Within SevenNet-l3i5 (machine-learned potential), intermetallic CoPtAl2 (space group R3, rhombohedral) is found to have a bulk elastic modulus of 174 GPa. NaInAsH (space group P63mc, hexagonal) was studied in DFT (PBEsol), where its bulk elastic modulus equals 30 GPa. Within PET-OMat-S (machine-learned potential), In2CS (space group P-4m2, tetragonal) is found to have a bulk elastic modulus of 73 GPa. Within SevenNet-0 (machine-learned potential), cobalt palladium germanide (Co6PdGe4) (space group P3m1, trigonal) is found to have a bulk elastic modulus of 120 GPa. Within DFT-LDA, intermetallic Fe2Co3PdNi2 (space group Cmmm, orthorhombic) is found to have a bulk elastic modulus of 249 GPa. lanthanum gallium selenide (LaGaSe2) (space group Cm, monoclinic) was studied in PET-OMat-S (machine-learned potential), where its bulk elastic modulus equals 54 GPa. Within DFT (PBEsol), zirconium iron antimonide (Zr6FeSb2) (space group P-62m, hexagonal) is found to have a bulk elastic modulus of 126 GPa. zirconium pentatelluride (ZrTe5) (space group Cmcm, orthorhombic) was studied in r²SCAN+rVV10, where its bulk elastic modulus equals 24 GPa. Mn4SiC2As (space group P-6m2, hexagonal) was studied in DFT-LDA (remark: not the ground state; doubtful), where its bulk elastic modulus equals 205 GPa. CrMoPAs3 (space group Cm) was studied in PET-OMat-S (machine-learned potential), where its bulk elastic modulus equals 125 GPa. magnesium mercury zinc oxide (MgHgZn2O4) (space group I-42m, tetragonal) was studied in MACE-MPA-0 (machine-learned potential), where its bulk elastic modulus equals 105 GPa. Sr4Al6O12S (space group I-43m, cubic) was studied in r2SCAN meta-GGA, where its bulk elastic modulus equals 90 GPa.